DD-r²SCANH predicts that ordered Mg₀.₄Cd₀.₆S [R3̄m] has a theoretical band-gap energy of 2.25 eV.

r²SCAN+D4 gives ZnCd₃S₃Se [P3m1] (at a pressure of 1 GPa) a min. optical phonon freq. at Γ (imag. as negative) of 30.29 cm⁻¹.

HSE06+D3 gives YHBrI [P63mc] a min. optical phonon freq. at Γ (imag. as negative) of 11.22 cm⁻¹.

BEEF-vdW predicts that AgHg₂GaTe₄ (silver mercury gallium telluride) [I4̄2m] has an elastic constant C44 of 17.46 GPa, a polycrystalline Poisson's ratio ν (Hill average) of 0.331, an aggregate compressional wave velocity VP of 2.756 km s⁻¹, a speed of sound (shear waves, polycrystal) of 1.386 km s⁻¹ and a Debye temperature ΘD from the average sound velocity of 141.0 K.